Formula	Symmetry	System	Method	Remark	Result	expt.
PdPt$_{3}$Te$_{5}$Se$_{3}$	R3	-	DFT-PBEsol	doubtful: differences from other cells or methods may come from unequal k-meshes, smearings or other settings	shear modulus (Hill average) 32.11 GPa; Young's modulus (Hill average) 87.69 GPa	-
NaGaO$_{2}$(110) surface	I-42d	5.5 Å thin film	SCAN	-	electron affinity 2.91 eV	-
YCo$_{2}$Ir$_{3}$	Cmmm	-	DFT-PBEsol	-	density of states within about 0.4 eV of the Fermi level 1.480 states/eV per atom	-
Mg$_{2}$Zr$_{5}$ScRu$_{4}$	I4/mmm	-	PET-MAD-S 1.6 (machine-learned potential)	-	volume 19.0 Å³/atom	-
ZnMoO4	C2/m	-	BEEF-vdW	doubtful: it includes the strain energy of another functional's geometry	energy of formation -1.86 eV/atom	ZnMoO4 (P-1): formation enthalpy -1139.7 kJ/mol
InGa$_{2}$BAs$_{4}$(010) surface	Cm	3.9 Å thin film	HSE03	-	theoretical band gap 1.91 eV	-
Mn$_{4}$Ir$_{2}$Rh$_{4}$Pt$_{2}$AlGa$_{3}$	Fmm2	-	DFT-PBEsol	-	net moment 1.11 μB/atom	-
Zr$_{5}$Ga$_{4}$	P6$_{3}$/mcm	Ge$_{\mathrm{Ga}}$ center (8-fold site), on 1 of 16 sublattice sites	DFT-HSE06	-	density of states within about 0.4 eV of the Fermi level 0.666 states/eV per atom	-
Sn8Si7C	Cm	-	DFT-PBEsol	-	lattice constant a 7.195 Å; lattice constant b 4.152 Å; lattice constant c 27.46 Å	-
MnSnSe$_{4}$	P2/m	2D sheet, 3-layer-thick film	DFT (LDA)	-	density of states within about 0.2 eV of the Fermi level 0.371 states/eV per atom; spin polarisation near the Fermi level -1.27 %; largest spin moment on one atom 2.881 μB	-
CsHSe	R3m	Sb$_{\mathrm{Se}}$ center, on 1 of 16 sublattice sites	DFT-PBEsol	doubtful: the run may have ended in a false, metastable or unconverged electronic or spin state	theoretical gap between filled and empty levels 0.000 eV	-
SnSi$_{6}$C$_{4}$Ge$_{3}$	P1	In$_{\mathrm{Si}}$ center (site 1 of 6), on 1 of 18 sublattice sites	DFT (LDA)	doubtful: it includes the strain energy of another functional's geometry	substitution energy -0.84 eV	-
Y2IrPt3Al4	P-4m2	In substituting for Al (site 1 of 3), 1 in 16	r²SCAN+SOC	-	density of states within about 0.4 eV of the Fermi level 0.487 states/eV per atom	-
Heusler ZrNi2Ga	Fm-3m	(110) surface, 4.3 Å film	DFT-r2SCAN	-	mean distance to the nearest neighbour 2.469 Å; distance between the film's outermost nuclei 2.424 Å; shortest distance between two atoms 2.464 Å	-
Pt$_{4}$Cu$_{2}$Al$_{9}$	P-1	Cu$_{\mathrm{Pt}}^{0}$ center (next to 8 Al, 1 Cu and 2 Pt), 30-atom supercell	r²SCAN+SOC	-	density of states within about 0.4 eV of the Fermi level 0.205 states/eV per atom	-
wurtz-stannite AgCd$_{2}$GaS$_{4}$	-	Bi$_{\mathrm{S}}$ center (site 3 of 3), on 1 of 16 sublattice sites	DFT-HSE06	doubtful: differences from other cells or methods may come from unequal k-meshes, smearings or other settings	largest spin moment on one atom 0.264 μB	-
HgGa$_{2}$Po$_{4}$(101) surface	I-42m	16.5 Å thin film	DFT-HSE06	-	electron affinity 4.25 eV	-
Nb$_{3}$WMo$_{8}$(001) surface	Immm	4.7 Å thin film	DFT-PBEsol	-	work function 4.00 eV	-
NaAlSe$_{2}$	C2/c	Sb$_{\mathrm{Se}}$ center, on 1 of 16 sublattice sites	PBEsol+D3(BJ)	-	net spin moment of the cell 1 μB; largest spin moment on one atom 0.251 μB	-
Hf$_{2}$Zr$_{3}$Se$_{7}$Te$_{3}$	P1	-	DFT (LDA)	-	density of states within about 0.4 eV of the Fermi level 0.228 states/eV per atom	-
Fe$_{5}$CoRh$_{2}$	I4/mmm	-	DFT-HSE06	doubtful: it includes the strain energy of another functional's geometry	energy of mixing from Fe5Rh3 and Fe5Co3 in the Im-3m structure 4.319 meV/atom	-
Cr$_{2}$MnZnF$_{8}$(100) surface	C2/m	10.2 Å thin film	DFT-HSE06	not the ground state	ionization energy 3.70 eV	-
Pd$_{5}$Sn(010) surface	C2/m	8.0 Å thin film	rev-vdW-DF2	doubtful: it includes the strain energy of another functional's geometry	surface energy 1.60 J/m2	-
Mo$_{2}$V$_{2}$S$_{5}$Te$_{3}$	Cm	Sb$_{\mathrm{Te}}$ center (site 3 of 3), on 1 of 6 sublattice sites	r²SCAN+D3(BJ)	-	density of states within about 0.4 eV of the Fermi level 0.473 states/eV per atom	-